Calculated properties

ScSbS3 [P2_1/m, No. 11], n-type carriers by r2SCAN + spin-orbit coupling (remark: The undoped crystal's own electrons and holes change the coefficient by 10 μV/K or more up to 10¹⁸ per cm³ at 900 K, and the second set's often at heavier doping and lower temperature too. Those values hang on the gap, and on giving electrons and holes the same relaxation time. r2SCAN usually makes a gap too narrow. HSE06 gives these bands a gap of 1.31 eV) -> S (900 K, doping 1e+18 cm⁻³) -424 μV K⁻¹, S (900 K, doping 1e+19 cm⁻³) -443 μV K⁻¹, S (900 K, doping 1e+20 cm⁻³) -251 μV K⁻¹, S (900 K, doping 1e+21 cm⁻³) -81 μV K⁻¹
Mg2MnNbO6 [P1, No. 1], 300 K by r2SCAN+U -> lattice heat conductivity 7.7 W m⁻¹ K⁻¹, monoisotopic lattice thermal conductivity 7.7 W m⁻¹ K⁻¹, lattice thermal conductivity including grain-boundary scattering (100 nm grains) 5.1 W m⁻¹ K⁻¹, phonon thermal diffusivity D_ph 2.6 mm²/s, ρc_v 2.93 MJ/(m³ K), heat-capacity-weighted mean anharmonic linewidth relative to frequency (%) 1.8
Sr2Bi2O2Te3 [C2/m], at 600 K by r2SCAN+rVV10 -> cutoff frequency for 50% of the phonon heat transport 35 1/cm, cutoff frequency for 90% of the phonon heat transport 126 1/cm
MoN2 [P63/mmc] by HSE06 + spin-orbit coupling -> intrinsic Seebeck coefficient along the a axis at 900 K 61 μV K⁻¹, intrinsic c-axis thermopower at 900 K 732 μV K⁻¹